First-principles data

Cl2 Mg1 [Pmma] by DFT-LDA (remark: doubtful: it includes the strain energy of another functional's geometry) => energy relative to the R-3m phase 149.5 meV per atom
ZrTi3Si3Ge [Pm], +1.2% biaxial strain in the (001) plane by r²SCAN => lattice parameter a 5.184 Å, lattice parameter b 3.700 Å, c 7.172 Å, ρ 5.068 g/cc, average nearest-neighbour interatomic distance 2.539 Å, shortest bond length from Ti to its first coordination sphere 2.567 Å
Ta4OsFe2Ir [R-3m], -3.6% uniaxial strain along [0001], other dimensions held by PW91 => electronic density of states near the Fermi level (within about 0.2 eV) 0.787 states/eV per atom, spin polarization around the Fermi energy 25.55 %, largest on-site spin moment 1.753 μB
Al4 As3 B4 N4 P1 [P-6m2], (0001) biaxial strain, ε = +1.5% by PBE+D3(BJ) => lattice parameter a 6.548 Å, c 6.512 Å, ρ 3.180 g/cc, average nearest-neighbour interatomic distance 1.877 Å, shortest bond length from As to its first coordination sphere 1.895 Å, maximum distance from As to its first-shell neighbors 1.917 Å